Calculated properties

compound & symmetry & case & functional & remark & result & observed \\
\hline
DyHS & P-6m2 & - & r²SCAN+rVV10 & 4f levels left out & calculated Kane energy at the minimum direct band gap 11.45 eV & - \\
AgUS3 & #148 & - & r2SCAN meta-GGA & - & calculated Kane energy at the minimum direct band gap 0.03 eV & - \\
AlBO3 & #14 & gap: HSE06, wavelength: 455, thickness: 500 & r2SCAN meta-GGA & - & calculated Kane energy at the minimum direct band gap 0.00 eV & - \\
YZr2Pt2AuSb4 & I-42d & - & r2SCAN meta-GGA & - & calculated Kane energy at the minimum direct band gap 0.00 eV & - \\
FrH & #225 & - & r2SCAN meta-GGA & - & calculated Kane energy at the minimum direct band gap 1.39 eV & - \\
Li5Cu3Hf2Ti2O12 & #5 & gap: HSE06, wavelength: 589, thickness: 500 & r2SCAN meta-GGA & - & calculated Kane energy at the minimum direct band gap 0.33 eV & - \\
Cu2In2O5 & #33 & - & r²SCAN+U & - & calculated Kane energy at the minimum direct band gap 0.00 eV; calculated absorption onset relative to the band gap 0.63 eV; optical birefringence at 589 nm 0.425; index of refraction at 589 nm 2.52 & - \\
CaYFeO4 & Cmc21 & gap: G0W0, wavelength: 193, thickness: 500 & r²SCAN+U & - & calculated Kane energy at the minimum direct band gap 0.12 eV & - \\
BaGeO2 & #63 & gap: HSE06, wavelength: 589, thickness: 500 & r2SCAN meta-GGA & - & calculated Kane energy at the minimum direct band gap 3.73 eV & - \\
Ti2O3 & Pbca & - & r²SCAN+U & - & calculated Kane energy at the minimum direct band gap 0.00 eV; calculated absorption onset relative to the band gap 0.07 eV; optical birefringence at 589 nm 0.566; index of refraction at 589 nm 2.18 & - \\
Ti3O5 & Cc & - & r²SCAN+U & - & calculated Kane energy at the minimum direct band gap 0.02 eV; calculated absorption onset relative to the band gap 0.04 eV; optical birefringence at 589 nm 0.183; index of refraction at 589 nm 2.06 & Ti3O5 (C2/m): refractive index 2.19 (at 589 nm, least principal value) \\
Na2N2O3 & #2 & gap: HSE06, wavelength: 589, thickness: 500 & r²SCAN+rVV10 & - & calculated Kane energy at the minimum direct band gap 0.18 eV & - \\